Zr/Cu(110) (single adatom)
functional: transition-state theory on RPBE with r2SCAN+rVV10's prefactor
remark: the same calculation in r2SCAN+rVV10 missed its lab check on barriers; the adatom is metastable, as it's lower once it enters or rearranges the surface; only a scale, as the barrier is under 3 kT
single-path hopping rate in the most favorable direction at 25 °C: 4.8e+11 s⁻¹
single-path hopping rate in the most favorable direction at 100 °C: 6.2e+11 s⁻¹
single-path hopping rate in the most favorable direction at 250 °C: 8.3e+11 s⁻¹
single-path hopping rate in the most favorable direction at 400 °C: 9.8e+11 s⁻¹

single Mg adatom on clean ZrN(100)
functional: transition-state theory on RPBE with r2SCAN+rVV10's prefactor
remark: the same calculation in r2SCAN+rVV10 missed its lab check on barriers; the program warned about an electronic state
single-path hopping rate in the most favorable direction at 25 °C: 2e+07 s⁻¹
single-path hopping rate in the most favorable direction at 100 °C: 2.7e+08 s⁻¹
single-path hopping rate in the most favorable direction at 250 °C: 5.2e+09 s⁻¹
single-path hopping rate in the most favorable direction at 400 °C: 2.7e+10 s⁻¹

isolated Ag_ad on Ru(0001) (biaxial tension, ε = 3%)
functional: transition-state theory on PBEsol with r2SCAN+rVV10's prefactor
remark: not checked against measurements; only a scale, as the barrier is under 3 kT
single-path hopping rate in the most favorable direction at 100 °C: 8.6e+10 s⁻¹
single-path hopping rate in the most favorable direction at 250 °C: 1.8e+11 s⁻¹
single-path hopping rate in the most favorable direction at 400 °C: 2.8e+11 s⁻¹

Pt/Rh(110) (single adatom)
functional: transition-state theory on RPBE with PBEsol's prefactor
remark: the same calculation in r2SCAN+rVV10 missed its lab check on barriers
single-path hopping rate in the most favorable direction at 25 °C: 2.3 s⁻¹
single-path hopping rate in the most favorable direction at 100 °C: 550 s⁻¹
single-path hopping rate in the most favorable direction at 250 °C: 280000 s⁻¹
single-path hopping rate in the most favorable direction at 400 °C: 8.8e+06 s⁻¹